DFT results

beta-Ga2O3 in C2/m, F on O's site next to Ti on Ga's site; r2SCAN meta-GGA; binding energy Eb (positive = bound) for (F_O–Ti_Ga) (q = +2) from F_O (q = +1) + Ti_Ga (q = +1): -0.59 eV; binding energy Eb (positive = bound) for (F_O–Ti_Ga) (q = +1) from F_O (q = +1) + Ti_Ga (q = 0): 0.04 eV
rhombohedral lanthanum aluminate, defect pair of N at the O position and Si at the Al position; r2SCAN meta-GGA; E_rel (lowest found at r = 4.14 Å, q = 0, zero at the nearest pair): 0.37 eV; E_rel (lowest found at r = 4.34 Å, q = 0, zero at the nearest pair): 0.35 eV; E_rel (lowest found at r = 4.35 Å, q = 0, zero at the nearest pair): 0.35 eV
C28H24CoN4O10 in P-1, (101) surface plane, H-terminated, with H2O (out of H3O), H2O (out of H2ON), CON (out of C2ON), C, CH (out of CH2O) and C beneath, from the bulk band edges; HSE06 hybrid DFT; ionisation energy: 6.47 eV
DyNaSe2 in R-3m, Se-site vacancy; r²SCAN+rVV10 with HSE06 band edges (remark: further charges may be stable); number of unpaired electrons (q = +2): 0.00; number of unpaired electrons (q = +1): 1; number of unpaired electrons (q = 0): 0.00